DFT results

nickel germanide (#59), (010) slab, 10.1 Å thick by r²SCAN => work function 4.67 eV